Simulation summary

trigonal TaNbZr₂Se₆Te₂ [P3m1], using the TaNbPt₂Se₆Te₂ cell parameters; rVV10; DOS within ~0.4 eV of E_F 0.451 states/eV per atom
trigonal barium iron tantalum oxide Ba₃FeTa₂O₉ [P3̄m1], under biaxial strain of -1.5% in the (0001) plane; DFT (PBEsol); DOS within ~0.4 eV of E_F 0.190 states/eV per atom; spin polarization near E_F -99.94 %; highest spin moment of any atom 3.545 μB; energy relative to the unstrained structure 5.906 meV atom⁻¹; direction-averaged in-plane stress σ_ip (positive for tension) -4.822 GPa
orthorhombic intermetallic Pt₂Ni₃AgAl₆ [Amm2]; r2SCAN meta-GGA; DOS within ~0.4 eV of E_F 0.316 states/eV per atom
tetragonal V₂O₅ (vanadium pentoxide) [I4/mmm], using the Nb₂O₅ cell parameters; DFT (PBEsol); DOS within ~0.4 eV of E_F 0.299 states/eV per atom; highest spin moment of any atom 0.411 μB